MgAl2Te4 in I-42m, at 300 K
functional: r²SCAN+rVV10
κL,a: 9.2 W/m·K
lattice thermal conductivity κl in the b direction: 9.2 W/m·K
c-axis lattice thermal conductivity: 3.9 W/m·K

SiO2 in Ibam, CB electrons
functional: HSE06 + spin-orbit coupling
Seebeck coefficient α for a doping density of 1e+18/cm³ at 900 K: -548 μV/K
Seebeck coefficient α for a doping density of 1e+19/cm³ at 900 K: -351 μV/K
Seebeck coefficient α for a doping density of 1e+20/cm³ at 900 K: -167 μV/K

Zr6ON2 in Pnnm
functional: r²SCAN
unscreened plasma frequency: 2.3 eV
r.m.s. band velocity at the Fermi level: 0.22 ×10⁶ m/s
D(EF) including both spins: 0.67 per eV per atom
λe-ph: 0.62
λtr: 0.64
λtr-weighted median phonon energy: 21 meV

Zn2PdO4 in Imma
functional: HSE06 + spin-orbit coupling
900 K intrinsic carrier concentration: 1e+16 per cm³

K3CuS2 in R-3c
functional: r²SCAN+rVV10
energy above the convex hull: 0.0 meV atom⁻¹
cohesive energy: 3.26 eV atom⁻¹
ρ: 2.28 g/cc

VW4Se10 in R3m
functional: r²SCAN+rVV10
remark: without LO-TO splitting
highest-frequency Γ mode without LO–TO splitting: 362 cm-1

CrN2 in P-6m2
functional: r²SCAN
phonon cutoff frequency: 1157 cm-1
first moment of the normalized phonon density of states: 605 cm-1
Debye temperature from the first moment of the phonon density of states: 1161 K
max. phononic bandgap width: 219 cm-1
E_ZPE: 112.6 meV atom⁻¹
specific heat capacity at constant volume cV (T = 298 K): 0.500 J/g·K

Cs2RhOCl5 in Cmcm
functional: r²SCAN+rVV10 and HSE06
strongest IR peak position: 312 cm-1
band strength A of the most intense IR absorption: 237 km/mol
infrared intensity sum: 843 km/mol
highest LO frequency of the IR-active modes: 782 cm-1

orthorhombic Li2NiO2, positive charge carriers (holes)
functional: HSE06 + spin-orbit coupling
Seebeck coefficient α for a doping density of 1e+18/cm³ at 600 K: 831 μV/K
Seebeck coefficient α for a doping density of 1e+19/cm³ at 600 K: 632 μV/K
Seebeck coefficient α for a doping density of 1e+20/cm³ at 600 K: 435 μV/K
Seebeck coefficient α for a doping density of 1e+21/cm³ at 600 K: 244 μV/K

HgSbP in P3m1, at T = 300 K
functional: r²SCAN+rVV10
median phonon mean free path for heat conduction: 3.7 nm
median group velocity of heat-carrying phonons: 1.4 km/s
median relaxation time τ of the heat carriers: 3.7 ps

CuMg2F6 in P42/mnm
functional: r²SCAN and HSE06
high-frequency dielectric constant: 2.10
ionic dielectric constant: 3.50
refractive index: 1.45
birefringence δ: 0.009
below-gap reflectance: 0.034
clamped-ion polarisability: 6.30 Å³ per formula unit

Pt3Bi2Se2 in I213
functional: HSE06 + spin-orbit coupling
ratio of electrical conductivity to relaxation time at 300 K without doping: 160 ×10¹⁸ per Ω m s
ratio of electrical conductivity to relaxation time at 600 K without doping: 160 ×10¹⁸ per Ω m s
ratio of electrical conductivity to relaxation time at 900 K without doping: 160 ×10¹⁸ per Ω m s

NaErGeO4 in Pnma
functional: r²SCAN
remark: without LO-TO splitting
highest-frequency Γ mode without LO–TO splitting: 846 cm-1

CaMnB2O5 in P21/c
functional: HSE06
high-frequency dielectric constant: 2.96
refractive index: 1.72
birefringence δ: 0.048
below-gap reflectance: 0.070
clamped-ion polarisability: 9.23 Å³ per formula unit

SrAuIn in Pnma
functional: r²SCAN
dω_max/dP: 4.7 cm-1/GPa
mode Grüneisen parameter γ(ω_max): 1.80
minimum of −∂ln ωi/∂ln V over modes with ωi ≥ 50 cm-1: 1.4
bulk modulus (K): 55 GPa

Cu(SCN)2 in P-1
functional: r²SCAN+rVV10
N a-axis RMS displacement at 298 K: 0.190 angstrom
RMS atomic displacement (N, b axis, 298 K): 0.123 angstrom
rms vibrational amplitude of nitrogen in the c direction at 298 K: 0.177 angstrom
S a-axis RMS displacement at 298 K: 0.179 angstrom
RMS atomic displacement (S, b axis, 298 K): 0.128 angstrom
rms vibrational amplitude of sulfur in the c direction at 298 K: 0.165 angstrom